According to MACE-MPA-0 (machine-learned potential), Sc3InO (Pm-3m) has a bulk modulus B of 93 GPa.